Calculated properties

1. RbNa2Ba2H5Br2 (I4/mmm): r2SCAN+U ΔSCF Stokes shift of Ce³⁺ 0.61 eV
2. Mo$_2$N$_6$Pd$_2$Ta$_5$ (P3m1): r2SCAN+rVV10 formation energy -1.01 eV per atom
3. H$_2$LiO$_4$V (P1): HSE06 calculated band gap 5.13 eV
4. O$_5$SSi (C2/c): HSE06 calculated least direct gap 7.52 eV